First-principles data

Formula, Symmetry, Functional, Result, lab value
Ta5Mo, P4/mmm, DFT-LDA, E_f -0.1 eV atom⁻¹, -
Ca2MgO3, P-3m1, r2SCAN meta-GGA, E_f -3.1 eV atom⁻¹, -
(11-20)-oriented HfFe3Co8Ga4 surface, R-3m, r2SCAN meta-GGA, "molecular N2 adsorption energy (DFT, r2SCAN) -1.10 eV", -
BaAg2Te2, Pnma, HSE06 hybrid DFT, theoretical Eg (direct) 1.47 eV, -
Sc2ZrO, Cmmm, r2SCAN meta-GGA, K0 101 GPa, -
Zr3Ge2, P4/mbm, r2SCAN meta-GGA, atomic volume 19 Å^3/atom, -
Mn4OF6, P4_2/nmc, r²SCAN+U, theoretical Eg (direct) 3.03 eV, -
(111)-oriented Tb4RuGa12 surface, Im-3m, RPBE, RPBE molecular adsorption energy of N2 -0.86 eV, -
ordered Rb0.25Na0.75Ag2, P3m1, r2SCAN meta-GGA, K0 46 GPa, -
Ag2ZnSnS4, I-42m, HSE06 hybrid DFT, theoretical Eg (direct) 1.40 eV; density ρ 4.72 g/cm3; energy relative to competing phases 19 meV per atom, "Ag2ZnSnS4 (pirquitasite, I-4): density = 4.822 g/cm³ (calculated from X-ray cell, X-ray diffraction)"
CoScTe, F-43m, HSE06 hybrid DFT, theoretical band gap 1.3 eV, -
ZrNb3C4, R-3m, r²SCAN+rVV10, atomic volume 12 Å^3/atom, -